{"formula": "aqueous cleavage of the Si-O bond of Si(OH)3-OH by acetic acid", "case": "3 additional explicit water molecules, 1 M etchant, associative mechanism", "xc": "ωB97M-V/SMD//B3LYP-D4", "remark": "this method missed its lab check", "free energy of the adduct intermediate relative to the isolated reactants at 25 °C [kJ mol⁻¹]": 51.0}
{"formula": "Si–Si bond breaking by F⁻ attack on SiH2(SiH3)-SiH3 in water (cluster model for Si)", "case": "no added explicit water, 1 mol L⁻¹ etchant, associative reaction path", "xc": "LC-ωPBE-D3(BJ)/SMD//B3LYP-D4", "remark": "this method missed its lab check; with so few waters the separated reactants lie too high, so the etchant seems too reactive", "free energy of the adduct intermediate relative to the isolated reactants at 25 °C [kJ mol⁻¹]": -12.0, "ΔG(separated reactants → product complex) at 25 °C [kJ mol⁻¹]": 43.3}